Computed values

formula	symmetry	system	theory	remark	result
OH-terminated amorphous Al2O3 (7.2 OH nm⁻²)	-	reaction O-H* + SiH3(nBu) → O-SiH2(nBu)* + H2 (SiH3(nBu) = butylsilane), 1.11 nm² of surface per supercell	ωB97M-V//r2SCAN+rVV10	not checked against measurements; one patch of a glass that a learned potential made; the slab has a lower form	adsorbed-product state energy with respect to the isolated reactants -1.24 eV; ΔE_r for non-interacting reactants going to non-interacting products -1.10 eV; gaseous product desorption energy 0.14 eV
H-passivated 4H-SiC(0001) with one H atom per top-layer Si	-	reaction Si-H* + BuSH → Si-SBu* + H2 (BuSH = butanethiol), 0.98 nm² of surface per supercell	r2SCAN+rVV10	on the hexagonally stacked one of this polytype's two terraces	H-H separation at the saddle point (bond formed in the reaction) 1.11 Å; d_TS(S–Si) of the bond formed in the reaction 2.54 Å; d_TS(Si–H) of the bond cleaved in the reaction 1.77 Å; d_TS(S–H) of the bond cleaved in the reaction 1.51 Å; lower limit of the transition-state imaginary frequency 974 1/cm; zero-point correction to the TS energy referenced to the separated reactants -0.05 eV
neutral H atom interacting with a neutral Ga atom in vacuum	-	lowest-lying state found, measured from the free-atom dissociation limit	scalar-relativistic ωB97M-V	not checked against measurements	interaction energy ΔE_int at 0.25 Å 414.2 eV; interaction energy ΔE_int at 0.3 Å 267.1 eV; interaction energy ΔE_int at 0.35 Å 179.9 eV; interaction energy ΔE_int at 0.4 Å 126.1 eV; interaction energy ΔE_int at 0.45 Å 91.47 eV; interaction energy ΔE_int at 0.5 Å 68.22 eV
amorphous In-Ga-Zn oxide (In:Ga:Zn = 1:1:4)	-	O atom (bonded to 1 Ga and 3 Zn; 3.04 Å from the defect) at an O vacancy (charge 0; the missing O was bonded to 1 Ga and 2 Zn; nearest metals Ga at 1.5 Å, Zn at 1.7 Å, Zn at 1.7 Å, Zn at 3.4 Å and Zn at 3.4 Å)	LAK on r2SCAN geometries	such values missed their lab check; a learned potential made the glass	¹⁷O quadrupole coupling constant (C_Q) 2.46 MHz
clean amorphous InGaZnO4 surface	-	C atom (bonded to 3 H and Al; one of 2 alike) of intact adsorbed AlMe2Cl, adsorbed at a surface density of 0.86 × 10¹⁴ per cm²	HSE06 ΔSCF on r2SCAN+rVV10 geometries	not checked against measurements; one small patch, and a learned potential made the glass; at best metastable, as a reacted form is lower	C 1s binding energy shift relative to C bonded to 3 H and Al in gas-phase AlMe2Cl -0.86 eV
silicon	#227	ordered alloy with As substituting for 1 of 16 Si atoms, Si15As (F-43m), uncharged cell, stretched in the [111] direction with all other strains free to relax	PBEsol	-	true stress at 1% elongation 1.32 GPa; true stress at 2.5% elongation 3.32 GPa; true stress at 5% elongation 6.83 GPa; true stress at 7.5% elongation 10.3 GPa; true stress at 10% elongation 13.4 GPa; true stress at 12.5% elongation 15.6 GPa
gallium arsenide	-	Ni(Ga), N↑ − N↓ equivalent to 2 μB at q = -1 and 1 μB at q = -2	HISS	such values missed their lab check	vertical optical emission energy, conduction band to defect, charge -1 before capture 0.18 eV; E_opt (vertical), electron photoionization to the conduction band from charge -2 0.45 eV; vertical emission energy for radiative capture of a hole by the defect in charge state -2 1.27 eV; vertical photoionization energy for hole emission from charge state -1 1.54 eV
Rh(C2H4)2Cp adsorbed on Rh(211)	-	-	optB88-vdW//rev-vdW-DF2	the same calculation in rev-vdW-DF2 missed its lab check on binding energies; some starts fell apart, so it may be short-lived	adsorption free energy in the harmonic approximation at 200 °C and 10 Pa -1.50 eV; adsorption free energy in the harmonic approximation at 300 °C and 10 Pa -1.19 eV; adsorption free energy in the harmonic approximation at 400 °C and 10 Pa -0.89 eV
cubic cobalt aluminide	#221	F(i), lowest-energy site, F coordinated by 2 Al and 2 Co, F from HF with H2 as by-product	RPBE on rescaled r2SCAN geometries	not checked against measurements; run without spin, though r2SCAN would give the crystal moments	solution energy without ZPE correction 4.23 eV; solution energy including r2SCAN zero-point energy 4.19 eV
gaseous Al(MeCp)Me⁻	-	singlet, rearranged, anion of: methyl(methylcyclopentadienyl)aluminium	ωB97X-D3(BJ)	-	zero-point vibrational energy 3.927 eV
reaction Ru(Me-amd)2(CO)2(g) + 2 H2(g) → Ru(s) + 2 CH3CHNCH3(g) + C2H2(g) + 2 CO(g) + 2 NH3(g)	-	Me-amd: N,N'-dimethylacetamidinate	RPBE//rev-vdW-DF2	this method missed its lab check, putting depositions too far uphill	electronic reaction energy ΔE_r 2.34 eV; reaction Gibbs energy at 200 °C with all gaseous species at partial pressures of 1 bar -0.75 eV; reaction Gibbs energy at 300 °C with all gaseous species at partial pressures of 1 bar -1.39 eV; reaction Gibbs energy at 400 °C with all gaseous species at partial pressures of 1 bar -2.01 eV
neutral Ga atom interacting with a neutral Te atom in vacuum	-	lowest state identified, atoms colliding head-on, vs. initial relative kinetic energy	scalar-relativistic r2SCAN	not checked against measurements	minimum internuclear distance at a collision energy of 1000 eV 0.648 Å; minimum internuclear distance at a collision energy of 3000 eV 0.4625 Å